* WPtSe4 (space group #10), at 2 GPa: optB88-vdW volume 22 Å^3/atom
* InMnVO6 (space group P42nm): PBE+U formation energy from the elements -2.0 eV atom⁻¹
* GeBiSbSe4 (space group #119): DFT (PBE) (remark: doubtful: it includes the strain energy of another functional's geometry) formation energy from the elements -0.2 eV atom⁻¹
* MoNbN2 (space group #156), at 4 GPa: MACE-MPA-0 (machine-learned potential) volume 12 Å^3/atom